DFT results

Q: What does r²SCAN give for GdIr<sub>4</sub>B<sub>5</sub> [#81]?
A: The average volume per atom is 13 Å³ per atom.